DFT results

compound	case	theory	remark	result
amorphous InGaZnO4	O atom (bonded to 1 In and 3 Zn at 1.94 to 2.33 Å), sample 1, generated by quenching, no defect introduced	r²SCAN with semicore states	such values missed their lab check; a learned potential made the glass	¹⁷O C_Q 3.73 MHz
the gas-phase dissociative ionization e⁻ + Ge(hmds) → Ge + hmds⁺ (rearranged) + 2 e⁻	hmds: bis(trimethylsilyl)amido	ωB97M-V//ωB97X-D3(BJ)	not checked against measurements; an atom's spin-orbit lowering may be too small	0 K thermochemical limit for the reaction 9.30 eV
Al(C2H5)2Cp adsorbed on Al/Ni-terminated NiAl(110)	-	rev-vdW-DF2	some starts fell apart, so it may be short-lived	shortest adsorbate-to-substrate Al–Ni bond distance 2.59 Å; shortest adsorbate-surface Al-Al bond length 2.72 Å; shortest adsorbate-to-substrate C–Ni bond distance 2.09 Å; shortest adsorbate-to-substrate C–Al bond distance 2.16 Å; maximum Al–C bond distance in the adsorbate 2.37 Å; longest carbon-carbon bond length in the adsorbate 1.54 Å
gas-phase reaction TeH(NCO) → TeH + NCO	-	PBE0-D3(BJ)	-	Te-L bond length in the reactant (L = leaving ligand, bound through N) 2.007 Å; total Wiberg-Mayer bond index to the leaving ligand 0.80; compliance-based force constant of the bond that breaks 258 N/m; total Bader charge of the departing ligand in the reactant complex -0.58 e; unrelaxed electronic dissociation energy 272 kJ mol⁻¹
amorphous indium-gallium oxide (3:1 In:Ga)	O atom (bonded to 4 In at 2.14 to 2.28 Å), sample 3, generated by quenching, no defect introduced	HSE06 on r²SCAN geometries	such values missed their lab check; a learned potential made the glass; the sign means little, as η is near 1	¹⁷O C_Q 1.62 MHz
polar orthorhombic (Pca21) ZrO2 with Ba on 3.12% of the cation sites and compensating vacancies on 1.56% of the O sites	fully relaxed, single Zr31BaO63 SQS	DFT-PBEsol	not checked against measurements	lattice constant a 5.276 Å; lattice parameter b 5.052 Å; c-axis lattice parameter 5.098 Å
Au-for-Ta substitution in amorphous Ta4N5	unweighted average over sites	PBEsol on r²SCAN geometries	not checked against measurements; a learned potential made the glass; only 1 site gave a value; sites were chosen for an easy hop of the host's atom	vacancy-mediated migration barrier into an adjacent Ta vacancy 0.91 eV
an O dangling bond (backed by one Si) near the interface of SiO2 on Si(001) under 1.5% biaxial tension	5.4 Å into the amorphous SiO2 from interface 1	TASK	one site in one model; one charge is only metastable; the same calculation in HSE06 missed its lab check	defect level (0/-1) above EV of silicon -0.68 eV